formula  theory  polycrystalline shear modulus G [GPa]  tensile modulus (isotropic) [GPa]  Poisson's ratio (polycrystalline average)  stiffness matrix element C11 [GPa]  stiffness matrix element C12 [GPa]  stiffness matrix element C13 [GPa]
MAX-phase V2GeC  PBE+D3  113  284  0.263  312  132  150